Computed values

In3Ir2TiZr2 (010) surface in Amm2, No. 38, 19.3 Å thick by PBEsol → average DOS within approximately ±0.2 eV of the Fermi level 0.567 states/eV per atom
Mg3Y3Zn2Al in P-62m, (10-10) surface, 19.7 Å film by LDA → average DOS within approximately ±0.2 eV of the Fermi level 0.770 states/eV per atom
In5N3As2 in R-3m, (11-20) surface, 6.9 Å film by r²SCAN+D4 → average DOS within approximately ±0.2 eV of the Fermi level 0.235 states/eV per atom
Ir4Co, (0001) film, about 11 Å thick ({111} on the underlying cubic axes), with Pt for the outermost Ir by r2SCAN → average DOS within approximately ±0.2 eV of the Fermi level 1.221 states/eV per atom, near-E_F spin polarization 7.45 %, maximum atom-resolved spin moment 1.799 Bohr magnetons
Pd3Pt4Sb (100) surface in I4/mmm, No. 139, 6.0 Å thick by r2SCAN → average DOS within approximately ±0.2 eV of the Fermi level 1.015 states/eV per atom
In3Pt2RhMg3 in P-62m, No. 189 by LDA → average DOS within approximately ±0.2 eV of the Fermi level 0.496 states/eV per atom
TaPdNiTe3 in P21/m, sheet, 1 layer by LDA → average DOS within approximately ±0.2 eV of the Fermi level 0.363 states/eV per atom
LuPb2 in I4/mmm, (001) surface, 11.0 Å film by r2SCAN (remark: doubtful) → average DOS within approximately ±0.2 eV of the Fermi level 0.586 states/eV per atom
RhLaSi (001) surface in P213, No. 198, 9.5 Å thick by HSE06 → average DOS within approximately ±0.2 eV of the Fermi level 0.558 states/eV per atom
Nb2RhCo2 in P4/mbm, (100) surface, 13.5 Å film by HSE06 → average DOS within approximately ±0.2 eV of the Fermi level 0.546 states/eV per atom
ZrRhCuSi2 in I-4m2, (100) surface, 5.6 Å film by PBEsol → average DOS within approximately ±0.2 eV of the Fermi level 0.928 states/eV per atom
Sn4AgSe5 in I4/m, No. 87 by LDA → average DOS within approximately ±0.2 eV of the Fermi level 0.356 states/eV per atom
Sr2AuIn3 in Cm, (010) surface, 9.7 Å film by PBEsol+D3(BJ) → average DOS within approximately ±0.2 eV of the Fermi level 0.611 states/eV per atom
ZrHfN2 (001) surface in Pmmn, No. 59, 16.3 Å thick by r2SCAN → average DOS within approximately ±0.2 eV of the Fermi level 0.304 states/eV per atom
Co2Fe3Mn2 (110) surface in C2/m, No. 12, 7.6 Å thick by r2SCAN → average DOS within approximately ±0.2 eV of the Fermi level 0.696 states/eV per atom, near-E_F spin polarization -56.82 %, maximum atom-resolved spin moment 3.925 Bohr magnetons
HfTa5W6 in Immm, (001) surface, 6.8 Å film by HSE06 → average DOS within approximately ±0.2 eV of the Fermi level 0.818 states/eV per atom
Fe3Ge in Pm-3m, (311) surface, 4.3 Å film by HSE06 (remark: doubtful: the cells may differ in a second way, such as a distortion that only some of them made, so their differences needn't come from the stated change) → average DOS within approximately ±0.2 eV of the Fermi level 0.317 states/eV per atom, near-E_F spin polarization -4.57 %, maximum atom-resolved spin moment 3.158 Bohr magnetons
Nb4GeC2Sb (11-20) surface in P-6m2, No. 187, 8.2 Å thick by r²SCAN+SOC → average DOS within approximately ±0.2 eV of the Fermi level 0.653 states/eV per atom
ZnAu2Mn (110) surface in Fm-3m, No. 225, 6.6 Å thick by optPBE-vdW → average DOS within approximately ±0.2 eV of the Fermi level 0.463 states/eV per atom, near-E_F spin polarization -26.24 %, maximum atom-resolved spin moment 4.051 Bohr magnetons
Co3Ti, (0001) surface slab, thickness of about 8 Å, with substitution of the outermost Ti by Ta by LDA → average DOS within approximately ±0.2 eV of the Fermi level 1.140 states/eV per atom, near-E_F spin polarization -43.18 %, maximum atom-resolved spin moment 1.106 Bohr magnetons
Pt2CoGe4 (010) surface in C2/m, No. 12, 8.3 Å thick by PBEsol → average DOS within approximately ±0.2 eV of the Fermi level 0.541 states/eV per atom
Ga10PdSr2 (101) surface in I4/mmm, No. 139, 12.9 Å thick by vdW-DF2 (remark: doubtful) → average DOS within approximately ±0.2 eV of the Fermi level 0.352 states/eV per atom
Zn6RuCa2 (0001) surface in P-3m1, No. 164, 5.8 Å thick by HISS → average DOS within approximately ±0.2 eV of the Fermi level 0.481 states/eV per atom
RhIr2Fe, (100) surface slab, ~8 Å thick ({110} of the parent tetragonal lattice), outermost Fe replaced by Ru by r2SCAN (remark: doubtful) → average DOS within approximately ±0.2 eV of the Fermi level 1.103 states/eV per atom, near-E_F spin polarization -8.51 %, maximum atom-resolved spin moment 3.211 Bohr magnetons